With r2SCAN meta-GGA, we obtain for HfNb3C4 (C2/m) a shear modulus G of 210 GPa and a tensile modulus of 510 GPa.
With r2SCAN meta-GGA, we obtain for V3MoRu2 (P-3m1) a shear modulus G of 119 GPa and a tensile modulus of 311 GPa.
Calculations on Sc2BiS (R-3m) with r2SCAN meta-GGA yield a shear modulus G of 48 GPa and a tensile modulus of 120 GPa.
Calculations on Ca3Y4S8 (C2/m) with r2SCAN meta-GGA yield a shear modulus G of 46 GPa and a tensile modulus of 113 GPa.
With r²SCAN+U, we obtain for Sc2MoO6 (P321) a shear modulus G of 71 GPa and a tensile modulus of 187 GPa.
With r2SCAN meta-GGA, we obtain for KPd5Sb3 (Cmcm) a shear modulus G of 27 GPa and a tensile modulus of 74 GPa.
Calculations on YCu3S3 (R-3) with r2SCAN meta-GGA yield a shear modulus G of 38 GPa and a tensile modulus of 100 GPa.
With r2SCAN meta-GGA, we obtain for La2Pd2Ge (C2/c) a shear modulus G of 26 GPa and a tensile modulus of 72 GPa.
Calculations on strontium cobalt vanadate (SrCo2V2O8) (I41cd) with r²SCAN+U yield a shear modulus G of 45 GPa and a tensile modulus of 117 GPa.
With r2SCAN meta-GGA, we obtain for Y7FeAl24O48 (C2) a shear modulus G of 87 GPa and a tensile modulus of 221 GPa.
Calculations on Zn3BeSe4 (I-42m) with DFT-LDA yield a shear modulus G of 36 GPa and a tensile modulus of 93 GPa.
With r²SCAN+rVV10, we obtain for RuB4 (Pmmn) a shear modulus G of 210 GPa and a tensile modulus of 505 GPa.